* O-site N dopant in amorphous InGaZnO (In/Ga/Zn = 2/3/1), at an O site originally bonded to Ga at 1.87 Å, In at 2.12 Å, In at 2.14 Å: HSE06 hybrid DFT (remark: a learned potential made the glass; not checked against measurements, and a related check on crystals missed; the RPA puts such levels lower in energy; one site in one model) transition level below conduction band (+1/-1) 0.70 eV
* amorphous InGaZnO4 with a low mass density of 5.24 g cm⁻³, O atom (bonded to 2 In, 1 Ga and 1 Zn; 2.87 Å from the defect) at interstitial H (charge -1; as H on metal; nearest metals Zn at 1.8 Å, In at 1.9 Å, Zn at 2.7 Å, Ga at 2.7 Å and In at 2.8 Å): HSE06 on r2SCAN geometries (remark: such values missed their lab check; a learned potential made the glass; usually not the lowest form at this charge; includes a lasting rearrangement of the glass) quadrupole coupling C_Q of ¹⁷O 2.53 MHz
* zinc-blende GaAs, interstitial Ru: DD-RSH-CAM (remark: a lower state may be missing; this method missed its lab check on levels) emission width at 300 K (electron capture at charge +1) 0.26 eV
* wurtzite AlN, interstitial H paired with a C-on-N substitution, charge +1, spin 1/2, about Cs symmetry, nucleus: Al with 3 N at 1.87 to 1.88 Å and 1 C at 2.00 Å, 2.0 Å from the atom with the most spin: PBEsol on HSE06 geometries (remark: the isotropic part lacks core polarization) isotropic ²⁷Al hyperfine coupling a -13.9 MHz, axial ²⁷Al hyperfine coupling b (A∥ = a + 2b) 0.01 MHz
* intermetallic RuAl [Pm-3m], unsupported (100) film with a thickness of 1.04 nm, made, 7 atomic layers, both faces Al-terminated: PBEsol on rescaled r2SCAN geometries density of states at the Fermi level 0.531 states/(eV atom)
* gaseous FeCl: ωB97M-V//PBE0-D3(BJ) (remark: spin-contaminated; a ground state's spin is unsure) energy of the sextet relative to the quartet 13.2 kJ/mol
* hydroxyl-terminated α-Al2O3(0001) (15.3 μ-OH/nm²), band of the O-H stretch of OH bonded to two Al (the lower in wavenumber of 2 such; one mode per cell) at the reacting site before the step O-H* + SiMe2(NMe2)2 → O-SiMe2(NMe2)* + HNMe2, 1.4 nm² cell: GGA-PBEsol (remark: not checked against measurements; rough, from few k-points) infrared intensity (per cell, summed over both in-plane directions) 27 km/mol
* pristine (001) facet of m-HfO2, surface O atom (bonded to 2 Hf, and to Si of the adsorbate; 0.1 Å above the adsorbate-free surface's top heavy atom) beside reacted SiH4 (split into SiH3 (on Hf and O) and H (on Hf)), coverage 0.95 per nm²: r2SCAN ΔSCF on r2SCAN+rVV10 geometries (remark: its lab check passed, but had no case like this; the surface is metastable, as it has a lower form; other products may be lower) core-level O 1s binding energy (from the vacuum level of the adsorbate-free surface, calibrated to one measured line) 537.49 eV, core-level O 1s binding-energy shift (relative to the substrate's own line) 1.44 eV, initial-state part of the O 1s shift (relative to the substrate's own line) 0.75 eV, final-state (screening) part of the O 1s shift (relative to the substrate's own line) 0.69 eV
* In-Ga-Zn oxide (amorphous, 1:3:6 metal atomic ratio), O atom (bonded to 2 Ga and 1 Zn; 3.03 Å from the defect) at interstitial H (charge -1; as H on metal; nearest metals Zn at 1.7 Å, In at 1.9 Å, Zn at 2.8 Å, Zn at 2.9 Å and Zn at 3.2 Å): LAK on r2SCAN geometries (remark: such values missed their lab check; a learned potential made the glass; usually not the lowest form at this charge) quadrupole coupling C_Q of ¹⁷O 3.63 MHz
* tungsten nitride (W2N) [I41/amd]: r2SCAN meta-GGA (remark: the lattice has imaginary phonons at 295 K in one or more functionals) lattice constant a 4.2883 Å, lattice constant c 7.8582 Å
* 3C-SiC, interstitial N, 3C polytype, charge 0, spin 1/2, about C2v symmetry, nucleus: Si with 4 C at 1.79 to 1.90 Å, 1.79 Å from the atom with the most spin, mean of 2 alike: HSE06 hybrid DFT (remark: the isotropic part lacks core polarization) principal ²⁹Si hyperfine value (smallest in size) 36.0 MHz, principal ²⁹Si hyperfine value (middle in size) 36.5 MHz, principal ²⁹Si hyperfine value (largest in size) 39.4 MHz
* β-ZrF4 (100) surface, reaction Zr(NH3)* + 4 F* → Zr vacancy + ZrF4(NH3)(g) at a top Zr atom (originally bonded to 6 F), 1.54 nm² cell: HSE06-D3(BJ)//r2SCAN+rVV10 (remark: not checked against measurements) desorption energy of the etch product 3.62 eV
* amorphous indium-gallium oxide (1:5 In:Ga), H atom (neighbours Ga at 1.65 Å (which has 4 O), Ga at 2.05 Å (5 O); nearest O at 2.52 and 2.62 Å) at an O vacancy holding one H (charge 0; as H on metal; the missing O was bonded to 3 Ga; nearest metals Ga at 1.8 Å, Ga at 2.0 Å, Ga at 2.7 Å, Ga at 3.1 Å and Ga at 3.4 Å): r2SCAN meta-GGA (remark: a learned potential made the glass; this form is never the stable one in HSE06) net s spin on the atom (in its PAW sphere) 0.002 electrons
* P in place of one Mo atom 0.7 Å below the stepped Mo(321) surface: BEEF-vdW on rescaled rev-vdW-DF2 geometries (remark: the same calculation in rev-vdW-DF2 missed its lab check on pure metals) substitution energy (P taken from gaseous PH3 minus 3/2 H2, Mo returned to solid Mo) -1.77 eV, segregation energy (from the like site 4.0 Å deep, negative if this site is favored) -1.83 eV
* bond scission of adsorbed CH3C(CH2)C(CH2)CH2 that gives CH3C(CH)C(CH2)CH2* and H* on ruthenium (10-15): harmonic transition-state theory on optB88-vdW//rev-vdW-DF2 (remark: the same calculation in rev-vdW-DF2 missed its lab check on barriers) log10 of the forward rate constant in s⁻¹ (200 °C) 7.3, log10 of the forward rate constant in s⁻¹ (300 °C) 8.3, log10 of the forward rate constant in s⁻¹ (400 °C) 9.0, log10 of the backward rate constant in s⁻¹ (300 °C, per site at unit coverages) 6.4
* niobium cobalt silicide (Nb4CoSi) [P4/mcc], r2SCAN structure: r2SCAN with spin–orbit coupling mean Fermi velocity 2.37 ×10⁵ m/s